{"formula": "Ag2 Mg1 S4 Sn1", "sg": "No. 111", "xc": "r²SCAN+D3(BJ)", "formation energy [eV per atom]": -0.69}